Computed values

[DFT-HSE06] gallium aluminum nitride (GaAl5N6) (P3m1, trigonal), substitutional C impurity at the N site (C_N) (site 5 of 6), 16.7% C (remark: doubtful): theoretical widest gap in the density of states around EF = 2.711 eV, net μ_spin per cell = 0.121 Bohr magnetons, largest on-site spin moment = 0.067 Bohr magnetons
[DFT-HSE06] barium molybdenum oxide (BaMoO3) (P6_3/mmc, hexagonal), neutral O vacancy (V_O) (site 1 of 2), 40-atom cell: N(E) within ~0.4 eV of EF = 0.332 states/eV per atom